Calculated properties

## CuHf31N32 (Pm-3m), no spin
DFT-r2SCAN results
atomic volume: 12 Å³ per atom